First-principles data

| formula | space group | case | theory | remark | result |
|---|---|---|---|---|---|
| initially bare GaAs(110), after adsorbing 1.5 H per nm² | - | reaction H(g) → H(surface), 1.35 nm² cell | HSE06//r2SCAN+rVV10 | r2SCAN+rVV10 missed its lab check on metals | average reaction energy from zero to this coverage -2.32 eV |
| β-Si3N4 | - | carbon incorporated on the silicon sublattice paired with hafnium incorporated on the silicon sublattice, total spin moment of 1 μB in the +1 charge state and 0 μB in the 0 charge state, with a metastable structure in the +1 charge state | HISS + one-dimensional multiphonon theory with HSE06 coupling | near or past the s-wave limit, so it only shows fast capture; such values missed their lab check badly, and real capture can be far faster | σ_p (direct multiphonon, 300 K, q = 0) 2.3e-14 cm² |
| amorphous Ga2O3 | - | O atom (bonded to 3 Ga; 3.45 Å from the defect) (the higher in coupling of 2 such) at an O vacancy with one H 2.4 Å away (charge -1; as H on metal; the missing O was bonded to 4 Ga; the metals nearest to the vacant site are Ga at 1.2 Å, Ga at 1.5 Å, Ga at 3.2 Å, Ga at 3.4 Å and Ga at 3.4 Å) | LAK on r2SCAN geometries | such values missed their lab check; a learned potential made the glass; metals trap two of the electrons | ¹⁷O quadrupole coupling C_Q (eQV_zz/h) 4.54 MHz |
| KTaO3 | Pm-3m | cubic perovskite structure, in shear on (001) along [110], other stresses relaxed | PBEsol | the same calculation in r2SCAN missed its lab check; in r2SCAN an instability sets in before the peak | ideal shear strength τ_max (first peak of true stress vs. strain) 37.9 GPa |
| rock-salt GaN co-doped with 8.33 at.% Mg and 4.17 at.% Ta (cation basis) | - | no applied stress, one SQS realization with cell contents Ga42Mg4Ta2N48 | HSE06 on r2SCAN+rVV10 geometries | not checked against measurements | valence band top measured from that of the wurtzite phase, using anion alignment 0.11 eV; conduction-band offset relative to the wurtzite phase, aligned at the anions -0.71 eV |
| α-quartz SiO2(10-10) with 7.6 vicinal silanols per nm², after adsorbing 6.1 HF per nm² | - | removal of one surface atom as SiF4(g), lateral cell area of 1.31 nm² | HSE06//r2SCAN+rVV10 | not checked against measurements; an upper bound | removal energy of the most easily removed site found, with surface species providing any ligands 2.07 eV |
| HBr adsorbed on bare monoclinic WO3(001) | - | coverage 0.92 per nm², intact | r2SCAN+rVV10 | at best metastable, as a reacted form is lower in r2SCAN+rVV10 | minimum Br-W distance between adsorbate Br and surface W 2.99 Å; minimum H-bond length, adsorbate Br-H···O (H···acceptor distance) 1.59 Å; largest Δr(Br–H) upon adsorption 0.066 Å |
| HfO2 | Pca21 | N on O's site, on the O site with 3 Hf neighbours at a mean 2.10 Å, net spin 1 μB at charge 0 and 0 μB at charge -1, in a metastable form at charge -1 | DD-r2SCAN + one-dimensional multiphonon theory with HSE06 coupling | other routes probably dominate; such values missed their lab check badly, and real capture can be far faster | σ_p (direct multiphonon, 300 K, q = -1) 7.8e-19 cm² |
| the reaction CH3CH2I* → CH3CHI* + H* on Rh(111) precovered with 3.0 CH2CHCH2 per nm² | - | 1.01 nm² cell | r2SCAN+rVV10//rev-vdW-DF2 | the same calculation in rev-vdW-DF2 missed its lab check on clean surfaces' barriers; the barrier may be too high, as the path starts above the reactants' lowest state; the slab's lower magnetic state isn't used; the clean surface's value is doubtful | change in transition-state energy from the clean surface, with both energies relative to the gas 1.04 eV |
| amorphous In-Zn oxide (In:Zn = 1:1) | - | In atom (neighbours O at 2.10, 2.14, 2.20, 2.23, 2.26 and 2.39 Å; nearest metal Zn at 2.89 Å; 5.44 Å from the defect) at an O vacancy holding one H (charge 0; as H on metal; the missing O was bonded to 1 In and 2 Zn; nearest metals Zn at 1.8 Å, Zn at 1.9 Å, In at 2.7 Å, Zn at 3.2 Å and Zn at 3.7 Å) | HSE06 on r2SCAN geometries | not checked against measurements; a learned potential made the glass; this method's Ga and In couplings were 30 to 70% too small in two measured radicals; the isotropic part lacks core polarization; this form is never the stable one in HSE06 | ¹¹⁵In hyperfine tensor average (A_xx + A_yy + A_zz)/3 43.8 MHz; principal hyperfine parameter A_ii of ¹¹⁵In (smallest in magnitude) 42.6 MHz; middle eigenvalue of the In-115 hyperfine matrix (ordered by magnitude) 43.1 MHz; strongest principal hyperfine coupling to the indium-115 nucleus 45.6 MHz |
| a-In–Ga–Zn–O with cation ratio In:Ga:Zn = 3:2:1 | - | In atom (bonded to 6 O; 3.31 Å from the defect) at interstitial H (charge +1; as a hydroxyl; nearest metals Zn at 2.3 Å, Ga at 2.4 Å, In at 2.6 Å, Ga at 3.0 Å and In at 3.0 Å) | HSE06 on r2SCAN geometries | such values missed their lab check, which had only other elements; a learned potential made the glass | ¹¹⁵In C_Q 236 MHz |
| the reaction SiH2Cl2* → SiHCl2* + H* on Si-terminated Mo3Si(110) precovered with 3.0 CO per nm² | - | 1.35 nm² cell | optB88-vdW//rev-vdW-DF2 | not checked against measurements; an adsorbed state may be short-lived; it may split as it lands | reaction energy at infinite separation of the adsorbed species 0.14 eV |
| a-InGaZnO4 | - | Ga atom (bonded to 5 O; 3.29 Å from the defect) at an O vacancy with one H 2.1 Å away (charge -1; as H on metal; the missing O was bonded to 1 Ga and 2 Zn; the metals nearest to the vacant site are Zn at 1.4 Å, Ga at 1.6 Å, Zn at 2.8 Å, Zn at 3.4 Å and Zn at 3.6 Å) | HSE06 on r2SCAN geometries | such values missed their lab check; a learned potential made the glass; metals trap two of the electrons, and in HSE06 such forms are almost never as stable as charge +1 | quadrupole interaction constant C_Q of the ⁷¹Ga nucleus -17.4 MHz |
| slab of Al0.25Ga0.75N with Si3N4-covered polar faces | - | N dangling bond (backed by three Ga) (charge 0; spin moment 1 μB; 1.0 Å into the Al0.25Ga0.75N from the interface at the N face (000-1) of Al0.25Ga0.75N; nearest its centre are N at 0.0 Å, Ga at 1.9 Å and Ga at 1.9 Å) in a stack | PBEsol on HSE06 geometries | atoms' shifts narrowly missed their lab check; one small model of the interface | defect-induced initial-state N 1s core-level shift for one atom 0.0 Å from the defect center 0.13 eV; defect-induced Ga 2p core-level binding energy shift (initial-state approximation, mean of 3 atoms at 1.9 Å from the defect centre) -0.17 eV; defect-induced initial-state N 1s core-level shift for one atom 2.9 Å from the defect center -0.05 eV; defect-induced initial-state Ga 2p core-level shift for one atom 2.9 Å from the defect center -0.09 eV; defect-induced N 1s core-level binding energy shift (initial-state approximation, mean of 2 atoms at 3.0 Å from the defect centre) -0.06 eV; initial-state N 1s core-level shift (CLS) in binding energy due to the defect for a single atom at 3.1 Å from its centre (lower in value of 2 inequivalent sites there) -0.07 eV |
| wurtzite ZnO | - | manganese incorporated on the zinc sublattice, charge q = 0, 2S = 5, n_def = 1×10²⁰ cm⁻³ | r2SCAN + T-matrix and Boltzmann transport | this method missed its lab check; leaves out scattering by the defect's spin or reorientation | average rate of phonon scattering by defects at 1.5 THz from bond-stiffness changes alone 0.45 ns⁻¹; average rate of phonon scattering by defects at 2 THz from bond-stiffness changes alone 1.9 ns⁻¹; average rate of phonon scattering by defects at 3 THz from bond-stiffness changes alone 16 ns⁻¹; average rate of phonon scattering by defects at 4 THz from bond-stiffness changes alone 12 ns⁻¹ |
| amorphous In-Ga-O with In:Ga = 1:2 | - | Ga atom (neighbours O at 1.82, 1.89 and 1.89 Å; H at 1.58 Å; nearest metal In at 2.87 Å; 1.58 Å from the defect) at an O vacancy holding one H (charge 0; as H on metal; the missing O was bonded to 1 In and 2 Ga; nearest metals Ga at 1.8 Å, Ga at 1.9 Å, In at 2.5 Å, In at 3.3 Å and Ga at 3.4 Å) | r2SCAN | not checked against measurements; a learned potential made the glass; this method's Ga and In couplings were 30 to 70% too small in two measured radicals; the isotropic part lacks core polarization; this form is never the stable one in HSE06 | isotropic hyperfine parameter for ⁶⁹Ga 657 MHz; smallest-magnitude principal component of the ⁶⁹Ga HFC tensor 633 MHz; intermediate-magnitude principal value of the ⁶⁹Ga hyperfine tensor 634 MHz; largest-magnitude ⁶⁹Ga A-tensor principal component 703 MHz |
| elementary step HI* → H* + I* on the (111) surface of NiSi terminated by both Ni and Si, pre-covered with 6.0 I per nm² | - | simulation cell of 1.16 nm² in the surface plane | optB88-vdW//rev-vdW-DF2 | not checked against measurements; an adsorbed state may be short-lived; the surface itself rearranges; the layer rearranges into a higher form than its reference, and a lower one may exist | reaction energy at infinite separation of the adsorbed species -0.30 eV |
| amorphous In-Zn oxide (In:Zn = 1:2) | - | Zn atom (bonded to 5 O; to 4 O without the defect; 2.63 Å from the defect) at an O vacancy holding two H (charge 0; as two H on metals; the missing O was bonded to 2 In and 2 Zn; nearest metals Zn at 1.9 Å, In at 2.4 Å, Zn at 2.6 Å, In at 2.8 Å and Zn at 3.0 Å) | r2SCAN | such values missed their lab check; a learned potential made the glass | nuclear quadrupole coupling constant C_Q of ⁶⁷Zn -24.8 MHz; EFG tensor asymmetry 0.87 |
| Re on Sn's site in free-standing monolayer 1T-SnS2 | - | - | HSE06 | a hybrid suits the metal reservoir poorly; not checked against measurements | charge-neutral formation energy using hcp rhenium and alpha-tin as chemical-potential references 0.33 eV |
| tetragonal rutile SnO2 | - | iridium incorporated on the tin sublattice, most stable configuration of each charge state | DD-r2SCAN | the supercell may bias an open shell's anisotropy; not checked against measurements | minimum principal component of the elastic dipole tensor for q = 0 (positive = expansive) -6.2 eV; middle principal value of the elastic dipole tensor P_ij at q = 0 (positive = expands the crystal) -4.8 eV; maximum eigenvalue of the elastic dipole tensor P_ij for q = 0 (positive = expansive) -3.5 eV |
| ZrSiO4 | I41/amd | P on Si's site next to P on Si's site, charge +1, spin 1/2, about Cs symmetry, nucleus: P with 4 O at 1.52 to 1.55 Å, part of the defect, 3.7 Å from the atom with the most spin | PBEsol on HSE06 geometries | this charge is never the stable one; the isotropic part lacks core polarization; in a test radical the isotropic part was over 25% off the all-electron value | isotropic ³¹P hyperfine coupling constant 4.26 MHz; ³¹P anisotropic hyperfine coupling constant b (A∥ = a + 2b) 4.50 MHz |
| MoO2I2* on tetragonal MoSi2(110) (Mo/Si termination) | - | - | rev-vdW-DF2 | - | largest Mo-O bond length inside the adsorbate 1.91 Å |
| Pca21-phase HfO2 with magnesium on 3.12% of its cation sites, 1.56% of its O sites vacant to compensate and a further 1.56% vacant without compensation | - | no applied stress, one SQS realization with cell contents Hf31MgO62 | HSE06 | not checked against measurements | a-axis length 5.233 Å; cell length b 5.028 Å; unit-cell parameter c 5.065 Å |
| *CH3OH + *F → *CH3O + *HF on Pt(111) | - | - | rev-vdW-DF2 | - | transition-state O–H bond length for the bond being broken 2.36 Å; H···F distance in the TS geometry (bond making) 0.94 Å; TS imaginary mode frequency with a frozen slab (absolute value) 242 1/cm; q_Bader(ads) at the TS -0.36 e |